Simulation summary

| Formula | System | Functional | Remark | +3/+2 trap level above the valence band edge of amorphous InGaZn$_{4}$O$_{7}$ [eV] |
|---|---|---|---|---|
| interstitial Cl near the a-HfO$_{2}$/a-InGaZn$_{4}$O$_{7}$ interface | 3.2 Å into the amorphous InGaZn4O7 from interface 2, bonded to 3 Hf + 1 In + 1 Zn at charge +3, bonded to 2 Zn at charge -1 | HISS | one site in one model; the glass itself may hold the carrier; includes a wider rearrangement of the stack; involves a charge at which the stack's own anions bond to each other; not converged with the cell's size; its depth differs with its charge; the same calculation in HSE06 missed its lab check | 0.89 |